DFT results

β polymorph of Ga2O3 (C2/m) with 6.3×10²⁰ vanadium atoms per cm³ in place of 1.67% of its gallium atoms, periodically repeated neutral dopants, site with 6 O neighbors, r2SCAN lattice constants of the pristine host, no SOC by DFT (r2SCAN) (remark: not checked against measurements) => mean energy of the lowest minority-spin V d level in the conduction band (above the valence band edge) 4.63 eV, bottom of the lowest minority-spin V d level in the conduction band (above the valence band edge) 4.55 eV, top of the lowest minority-spin V d level in the conduction band (above the valence band edge) 4.72 eV, filling of the lowest minority-spin V d level in the conduction band 0.0 %, share on V of the lowest minority-spin V d level in the conduction band 78 %